DFT results

We ran HSE06 on AlGaLiNO$_{2}$ [Cmc2$_{1}$] and found that its formation energy from the elements is -2.01 eV/atom. When a (10-14)-oriented Ge$_{3}$K$_{2}$Sr$_{14}$Te$_{9}$ surface [R3] is calculated with r2SCAN+rVV10 (remark: may be polar), the surface formation energy is 0.65 J/m^2. We ran r2SCAN on Al$_{2}$Au$_{2}$Rh [I4/mmm] and found that its theoretical energy gap is 0.00 eV. When Al$_{2}$N$_{4}$NaTa [P-3m1] is calculated with r2SCAN+rVV10, the bulk modulus B is 164 GPa. We ran r2SCAN on Al$_{4}$C$_{3}$NSm [P-3m1] (remark: 4f moments left out) and found that its magnetic moment is 0.00 Bohr magnetons per atom. We ran r2SCAN+U on Fe$_{5}$MgO$_{9}$ [P-1] and found that its modulus of elasticity in shear is 87 GPa and its Young's modulus E is 226 GPa. When FeCr2O4 [I41/amd] is calculated with r2SCAN+U, the bulk modulus B is 193 GPa. Measurements on FeCr2O4 (chromite, Fd-3m) find a bulk modulus of 197 GPa. We ran r2SCAN on a (210)-oriented AsNiZn surface [F-43m] (remark: on (210), nearest to Ni) and found that its H$_{2}$ dissociation barrier starting from the gas-phase molecule at the r2SCAN level is 0.03 eV. We ran r2SCAN+rVV10 on Mg3Te4 [R-3m] and found that its formation energy from the elements is -0.67 eV/atom. We ran r2SCANh on Bi$_{5}$Nb$_{2}$O$_{54}$Ta$_{15}$Ti$_{2}$ [P1] and found that its theoretical energy gap is 3.92 eV. We ran r2SCAN+rVV10 on Pr2RuI2 [P-3m1] and found that its formation energy from the elements is -0.86 eV/atom. We ran r2SCAN+U on CoHfLa$_{2}$O$_{6}$ [C2/m] and found that its maximum atomic magnetic moment μ$_{max}$ is 2.61 μ_B, its μ$_{0M}$ is 0.00 T and its FM stabilisation energy against the most favourable competing order is -3 meV per magnetic atom. We ran r2SCAN on the (101) surface of RbPtGa6 [P4/mmm] and found that its electron work function is 2.97 eV. When the neutral oxygen vacancy in DyO$_{6}$Tm$_{3}$ [R3] is calculated with r2SCAN (remark: 4f moments left out), the total magnetic moment difference (cell with one vacancy minus perfect cell) is 0.00 μ_B. When KNaNb$_{2}$Te$_{4}$ [P2$_{1}$/m] is calculated with r2SCAN+rVV10, the bulk modulus B is 48 GPa. When a (102)-oriented O$_{3}$W surface [P2$_{1}$/c] is calculated with r2SCAN+U+rVV10, the surface formation energy is 0.75 J/m^2.